[r2SCAN meta-GGA] a-InGaZnO4 (low density, 5.24 g/cc), Ga atom (neighbours O at 1.82, 1.87, 1.89 and 1.90 Å; nearest metal Zn at 2.88 Å; 5.29 Å from the defect) at an O vacancy holding one H (charge 0; as H on metal; the missing O was bonded to 2 Ga and 2 Zn; nearest metals Ga at 1.7 Å, Zn at 2.5 Å, Ga at 2.9 Å, In at 3.3 Å and Zn at 3.5 Å) (remark: not checked against measurements; a learned potential made the glass; this method's Ga and In couplings were 30 to 70% too small in two measured radicals; the isotropic part lacks core polarization; this form is never the stable one in HSE06): a_iso for ⁶⁹Ga = 50.2 MHz, ⁶⁹Ga hyperfine tensor principal component with the smallest absolute value = 47.5 MHz, intermediate-magnitude principal component of the gallium-69 hyperfine interaction = 48.5 MHz, ⁶⁹Ga hyperfine coupling A_zz (largest-magnitude principal value) = 54.6 MHz